Bi₂In₃O₄F₇ [P2/c, No. 13] | r2SCAN+rVV10 | bulk modulus 112 GPa
KNaCuP [Pmma, No. 51] | r2SCANh | theoretical band gap 1.3 eV